Q: What does r²SCAN give for LiNi3Ge (space group Cmcm, #63)?
A: The mean net atomic charge of Li from Bader analysis is 0.83 e, the mean net atomic charge of Ni from Bader analysis is -0.23 e and the mean net atomic charge of Ge from Bader analysis is -0.15 e.

Task: estimate the r²SCAN result for NbIrSn (space group F-43m).
Answer: formation energy from the elements -0.65 eV per atom

Task: estimate the r²SCAN result for Ca2Cu2Sn3 (space group Cmcm, #63).
Answer: mean net atomic charge of Ca from Bader analysis 1.37 e, mean net atomic charge of Cu from Bader analysis -0.29 e and mean net atomic charge of Sn from Bader analysis -0.72 e

Task: estimate the r²SCAN+rVV10 result for Cs2Ba2USe6 (space group C2/m).
Answer: Cs 5p orbital occupancy per atom 6.0, occupied Cs 5p band centre relative to the VBM -8.05 eV, Ba 5p orbital occupancy per atom 6.0, occupied Ba 5p band centre relative to the VBM -12.18 eV, U 6d orbital occupancy per atom 2.9 and U 5f orbital occupancy per atom 2.8

Q: What does r²SCAN+rVV10 give for Na4La3NpTe8 (space group R-3m, #166)?
A: The magnetic moment on the neptunium atom is 3.83 μ_B.

Task: estimate the r²SCAN result for NbVW4 (space group P4/mmm, #123).
Answer: intraband plasma frequency 6.56 eV, root-mean-square Fermi velocity 8.49 ×10⁵ m/s, ρ·λ 10.1 ×10⁻¹⁶ Ω m², minimum plasma energy ħω_p 5.88 eV, Drude plasma energy (maximum over directions) 6.88 eV and resistivity scaling figure of merit ρλ for the best axis 9.17 ×10⁻¹⁶ Ω m²

Task: estimate the r²SCAN+rVV10 result for Rb3LiPu2Se6 (space group C2/m, #12).
Answer: electron mass parallel to the a-axis 4.2 m_0 and me*[010] 4.9 m_0

Task: estimate the HSE06 result for CsIBr2 (space group R-3m, #166).
Answer: theoretical VBM–CBM gap 3.14 eV

Task: estimate the r²SCAN result for Mn3NiPd12 (space group P4/mmm, #123).
Answer: mean net atomic charge of Mn from Bader analysis 0.97 e, mean net atomic charge of Ni from Bader analysis 0.37 e and mean net atomic charge of Pd from Bader analysis -0.27 e

Task: estimate the r²SCAN+rVV10 result for Y4AuTe2S (space group P2/m).
Answer: avg. Im ε_inter for λ from 800 to 2500 nm 22

Task: estimate the r²SCAN result for Ba2MgPd4Ga3 (space group P-4m2, #115).
Answer: Ba 5p orbital occupancy per atom 5.9, band center ε_5p − EF of occupied Ba states -13.53 eV, Pd 4d orbital occupancy per atom 9.4, band center ε_4d − EF of occupied Pd states -3.18 eV, Ga 4s orbital occupancy per atom 1.4 and band center ε_4s − EF of occupied Ga states -6.28 eV

Task: estimate the r²SCAN+U result for CrRuO4 (space group I41md).
Answer: logarithmic derivative of the magnetic moment with respect to volume 0.67 and incompressibility K 226 GPa